Simulation summary

We ran r2SCAN+rVV10 on β-Si3N4(0001) with 6.0 OH and 6.0 NH per nm², after replacing 4.0 OH per nm² by Cl (1.50 nm² cell) (remark: the starting surface has a lower form) and found that its highest occupied state of the slab's upper half relative to the vacuum level is -6.48 eV and its LUMO level of the upper half of the slab relative to vacuum is -1.16 eV.

We ran r2SCAN+rVV10 on a rearranged amorphous SiO2 surface with free OH at an adsorbed HF coverage of 5.5 nm⁻² (1.45 nm² surface cell) (remark: a rebuilt layer, which a real surface needn't reach; one patch of a glass that a learned potential made) and found that its highest occupied state of the slab's upper half relative to the vacuum level is -8.47 eV and its LUMO level of the upper half of the slab relative to vacuum is -2.08 eV.

When initially clean GaN(10-10) with 1.0 nm⁻² of N replaced, each by 3 Cl (0.99 nm² surface cell) is calculated with r2SCAN+rVV10, the highest occupied state of the slab's upper half relative to the vacuum level is -7.07 eV and the LUMO level of the upper half of the slab relative to vacuum is -4.99 eV.

We ran HSE06//r2SCAN+rVV10 on a rearranged form of hydroxylated hexagonal La2O3(0001), with OH, after replacing 7.5 OH per nm² by F (1.20 nm² cell) and found that its highest occupied state of the slab's upper half relative to the vacuum level is -6.36 eV and its LUMO level of the upper half of the slab relative to vacuum is -1.00 eV.

When a rearranged form of fluorinated rutile TiO2(110), with terminal F and bridging F, after replacing 3.5 O per nm² by 2 F each (1.15 nm² surface cell) is calculated with HSE06//r2SCAN+rVV10 (remark: a rebuilt layer, which a real surface needn't reach; sensitive to the slab's thickness), the highest occupied state of the slab's upper half relative to the vacuum level is -10.40 eV and the LUMO level of the upper half of the slab relative to vacuum is -6.14 eV.

We ran r2SCAN+rVV10 on HF/InP(110) (2.0 molecules nm⁻² adsorbed on the clean surface) (1.47 nm² surface cell) (remark: a rebuilt layer, which a real surface needn't reach; this method missed its lab check on level shifts) and found that its highest occupied state of the slab's upper half relative to the vacuum level is -5.28 eV and its LUMO level of the upper half of the slab relative to vacuum is -3.77 eV.

When initially clean amorphous Al2O3 with 5.4 O atoms per nm² each replaced by 2 Cl (1.11 nm² surface cell) is calculated with HSE06//r2SCAN+rVV10 (remark: a rebuilt layer, which a real surface needn't reach; one patch of a glass that a learned potential made), the highest occupied state of the slab's upper half relative to the vacuum level is -8.83 eV and the LUMO level of the upper half of the slab relative to vacuum is -3.16 eV.

When initially clean AlN(10-10) with 3.2 nm⁻² of N replaced, each by 3 Br (0.93 nm² surface cell) is calculated with HSE06//r2SCAN+rVV10 (remark: a rebuilt layer, which a real surface needn't reach), the highest occupied state of the slab's upper half relative to the vacuum level is -7.08 eV and the LUMO level of the upper half of the slab relative to vacuum is -2.68 eV.

We ran r2SCAN+rVV10 on the initially bare bixbyite Y2O3(111) surface at an adsorbed HF coverage of 1.5 nm⁻² (1.94 nm² surface cell) and found that its highest occupied state of the slab's upper half relative to the vacuum level is -5.63 eV and its LUMO level of the upper half of the slab relative to vacuum is -1.34 eV.

When amorphous HfO2 with 6.7 OH per nm², after replacing 3.3 OH per nm² by F (1.20 nm² cell) is calculated with HSE06//r2SCAN+rVV10 (remark: a rebuilt layer, which a real surface needn't reach; one patch of a glass that a learned potential made), the highest occupied state of the slab's upper half relative to the vacuum level is -7.60 eV and the LUMO level of the upper half of the slab relative to vacuum is -1.97 eV.

When initially bare Si0.5Ge0.5(100), with buckled dimers (p(2×2)), after adsorbing 0.8 HF per nm² (1.23 nm² surface cell) is calculated with HSE06//r2SCAN+rVV10 (remark: one random arrangement of the alloy; r2SCAN+rVV10 missed its lab check on level shifts), the highest occupied state of the slab's upper half relative to the vacuum level is -5.54 eV and the LUMO level of the upper half of the slab relative to vacuum is -4.59 eV.

When initially bare Ge(100), with buckled dimers (p(2×2)), after adsorbing 4.7 Br per nm² (1.28 nm² cell) is calculated with r2SCAN+rVV10 (remark: this method missed its lab check on level shifts), the highest occupied state of the slab's upper half relative to the vacuum level is -5.97 eV and the LUMO level of the upper half of the slab relative to vacuum is -5.36 eV.

We ran HSE06//r2SCAN+rVV10 on Si(110) with top-site H termination (one H per top Si atom) and 9.6 F per nm² substituted for H (1.25 nm² surface cell) (remark: r2SCAN+rVV10 missed its lab check on level shifts) and found that its highest occupied state of the slab's upper half relative to the vacuum level is -6.83 eV and its LUMO level of the upper half of the slab relative to vacuum is -5.25 eV.

We ran HSE06//r2SCAN+rVV10 on initially bare bixbyite-type In2O3(111) after O → 2 Br exchange at 0.6 O sites per nm² (1.78 nm² surface cell) and found that its highest occupied state of the slab's upper half relative to the vacuum level is -7.47 eV and its LUMO level of the upper half of the slab relative to vacuum is -5.01 eV.

When fluorinated MgO(111) (13.1 bridging F/nm²) after O → 2 F exchange at 6.6 sites per nm² (0.92 nm² surface cell) is calculated with r2SCAN+rVV10 (remark: a rebuilt layer, which a real surface needn't reach), the highest occupied state of the slab's upper half relative to the vacuum level is -8.66 eV and the LUMO level of the upper half of the slab relative to vacuum is -2.81 eV.

We ran HSE06//r2SCAN+rVV10 on initially bare α-MoO3(010) with 0.8 × 10¹⁴ O atoms/cm² each replaced by 2 F (1.29 nm² surface cell) (remark: the slab may be too thin) and found that its highest occupied state of the slab's upper half relative to the vacuum level is -9.76 eV and its LUMO level of the upper half of the slab relative to vacuum is -6.26 eV.